ordered Mg0.75Zn0.25Pd3 (space group P4/mmm)
functional: r²SCAN
resistivity times mean free path along worst axis: 9.75 ×10⁻¹⁶ Ω m²

K2AcPu3O12 (space group C2/m)
functional: r²SCAN+U
other spins edge below the valence band top: 0.61 eV
other spins edge above the conduction band bottom: 0.17 eV